DFT results

Manganese substituting for hafnium in m-HfO2 (net spin 3 μB at charge 0 and 4 μB at charge -1) was studied in DD-r²SCAN (remark: the host also self-traps holes; such values missed their lab check), where its vertical emission energy for recombination of a valence band hole with the defect in charge state -1 equals 0.99 eV and its vertical optical transition energy for hole ionization at q = 0 equals 3.63 eV.